DFT results

Within ωB97M-V//r²SCAN+rVV10, the reaction O-H* + Hf(NMe2)4 → O-Hf(NMe2)3* + HNMe2 (Hf(NMe2)4 = tetrakis(dimethylamido)hafnium) at a full inhibitor layer of ethanethiol (bound by EtSH + OH* → C2H5S* + H2O; 3.3 per nm²), less one molecule per cell, on amorphous HfO2 with 6.7 OH per nm² (1.19 nm² cell) (remark: not checked against measurements; one patch of a glass that a learned potential made) is found to have a reaction energy (from the separated reactants to the adsorbed products) of -2.05 eV.
Within RPBE//rev-vdW-DF2, the reaction BHOC(CH3)(CHC(CH3)(O))* → acac* + BH* on Cu(111) (acac: acetylacetonate) (remark: not checked against measurements) is found to have a reaction energy (each species adsorbed separately) of 0.69 eV.
Within rev-vdW-DF2, the reaction (Cp)* → CHCHCHCHCH* on Si-terminated MnP-type RhSi(011) (axes b < a < c) (remark: not checked against measurements) is found to have a reaction energy (each species adsorbed separately) of 0.46 eV.
Within rev-vdW-DF2, the reaction Mo((CH3)3CNH)((CH3)3CN)(NH)* → Mo((CH3)3CN)2(NH)* + H* on Mo/N-terminated β-Mo2N(001) (remark: this method puts whole depositions too far uphill) is found to have a reaction energy (each species adsorbed separately) of -0.29 eV.
The reaction Ti(NMe2)4 → C8H23N4Ti* + H* (by C-H scission; Ti(NMe2)4 = tetrakis(dimethylamido)titanium) on bare Co(0001) (0.84 nm² cell) was studied in rev-vdW-DF2//r²SCAN+rVV10 (remark: not checked against measurements), where its reaction energy (from the separated reactants to the adsorbed products) equals -1.98 eV.
The reaction N-H* + MoO2Cl2 → N-MoO2Cl* + HCl at a full inhibitor layer of benzotriazole (bound by benzotriazole + NH2* → C6H4N3* + NH3; 3.4 per nm²) on a-Si$_3$N$_4$ with 4.3 NH$_2$/nm² and 4.3 NH/nm² (slab cell with a surface area of 1.16 nm²) was studied in optB88-vdW//r²SCAN+rVV10 (remark: not checked against measurements; its edge-sharing tetrahedra may be unusually reactive; one patch of a glass that a learned potential made; other bonds change too; the slab has a lower form), where its reaction energy (from the separated reactants to the separated products) equals 0.35 eV.
The reaction BH3(g) → BH2* + H* (dissociative adsorption; BH2 goes to the C atom and H to the Si atom) at an atom of a step's edge and a top atom bonded to it (bare C and bare Si) on otherwise H-terminated 4H-SiC(0001) with bilayer steps (lateral cell area of 2.62 nm²) was studied in HSE06-D3(BJ)//r²SCAN+rVV10 (remark: not checked against measurements), where its reaction energy (from the separated reactants to the product) equals -3.33 eV.
Within HSE06-D3(BJ)//r²SCAN+rVV10, the reaction Ge-H* + aniline → Ge-NHPh* + H2 on H-terminated Si$_{0.5}$Ge$_{0.5}$(100)-(2×1) (one H per dimer atom) (slab cell with a surface area of 1.22 nm²) (remark: not checked against measurements; one random arrangement of the alloy) is found to have a reaction energy (from the separated reactants to the separated products) of -0.08 eV.